hydroxylated α-cristobalite SiO2(101) (single silanols, 4.9 OH/nm²), band of the Si-O stretch of OH bonded to Si (mixed with the bend of OH bonded to Si; motion of the slab's own bonds; the higher in wavenumber of 2 such; one mode per cell) at the reacting site after the step O-Hf(C5H5)(NMe2)2* → O-HfH(C5H5)(NMe2)* + MeN=CH2 (earlier: HfCp(NMe2)3 binds at O-H and loses NMe2 as HNMe2), 1.6 nm² cell; DFT-PBEsol (remark: not checked against measurements; the product may have lower forms); infrared intensity (per cell, field normal to the surface): 2.9 km/mol